Calculated properties

ordered Hg0.2Zn0.8S0.8Se0.2 (R3m); PET-OMAD-S (machine-learned potential) (remark: without LO-TO splitting); highest phonon wavenumber at q = 0 (without LO–TO splitting): 332 cm^-1
TiGe (P-6m2); PET-OMat-S (machine-learned potential) (remark: without LO-TO splitting); highest phonon wavenumber at q = 0 (without LO–TO splitting): 343 cm^-1
calcium sulfide (R3m); vdW-DF3-opt2; calculated energy gap: 2.42 eV [expt.: CaS (Fm-3m): band gap = 4.41 eV]
Ge2Sn5Si (Cmm2), -3% biaxial strain in the (001) plane; GFN1-xTB (tight binding) (remark: doubtful: it relaxed to a cell whose proportions differ from the given one's by over 8%; without LO-TO splitting); highest phonon wavenumber at q = 0 (without LO–TO splitting): 395 cm^-1
ordered Bi2Se0.5Te2.5 (R-3m), uniaxial [1-100] strain of -1.6%; r²SCAN+rVV10; calculated E_g^dir: 0.567 eV
iridium monoboride (P6_3/mmc); HSE06 hybrid DFT; formation energy per atom: -0.30 eV atom⁻¹
Au3CuAg2 (C2/m); PET-MAD-S 1.6 (machine-learned potential); average volume per atom: 16.6 A^3/atom
AgB2CuSe4 (P-1); r2SCAN meta-GGA (remark: doubtful: the cell and its end members may not have kept one structure); mixing energy relative to CuBSe2 and AgBSe2 in the C2/m structure: -4.354 meV atom⁻¹